First-principles data

We ran optB88-vdW//rev-vdW-DF2 on the reaction RuCl2(CO)3* + H* → RuCl(CO)3* + HCl* on the Ru(0001) surface (remark: this method puts whole depositions too far uphill) and found that its ΔE_rxn (species adsorbed separately) is 1.13 eV.
We ran r2SCAN+rVV10//rev-vdW-DF2 on MoOI3(a) → MoOI2(a) + I(a) on the Mo(110) surface with a preadsorbed oxygen density of 8.0 atoms/nm² (1.12 nm² cell) (remark: this method puts whole depositions too far uphill; the layer rearranges into a higher form than its reference, and a lower one may exist) and found that its ΔE_rxn (species adsorbed separately) is -0.25 eV.